formula  case  functional  remark  result
Cu(hfac)2 adsorbed on Al/Cu-terminated θ-CuAl2(101)  hfac: hexafluoroacetylacetonate  RPBE//rev-vdW-DF2  the same calculation in rev-vdW-DF2 missed its lab check; a bond is so stretched that an adsorbate may be little more than its pieces; some starts fell apart, so it may be short-lived  adsorption energy (negative if bound) -1.60 eV; formation energy (against Cu(s), H2O(g), CH4(g), HF(g) and H2(g)) 22.05 eV
gas-phase reaction Ru(C2H5)Cp(CO)2 + Si(OH)3(Si(OH)3) → Ru(Si(OH)3)(C2H5)(CO)2 + Si(OH)3(cyclo[CHCHCHCHCH])  second reactant: a molecular model of an oxygen vacancy, which is an Si-Si bond; surface modeled: silica  ωB97X-D3(BJ)  -  transition-state entropy at 298 K and 1 bar (relative to the separated reactants, singlet path, step 1 of 2) -233.2 J/(mol K); zero-point contribution to the transition-state enthalpy (relative to the separated reactants, singlet path, step 1 of 2) 8.2 kJ/mol
an extra Ni atom in amorphous Nb2O5  charge +2, mean over cells' lowest sites  r2SCAN  a learned potential made the glass  Bader charge of Ni 1.33 e; net spin moment 2 μB
Cl on O's site in amorphous Ga-Zn oxide (Ga:Zn = 5:1)  mean over sites  DD-PBE0  a learned potential made the glass; not checked against measurements  Fermi level, counted upwards from the conduction band minimum, at which the ion takes two electrons and parts into a neutral O vacancy and a distant ion (charge +1) -0.93 eV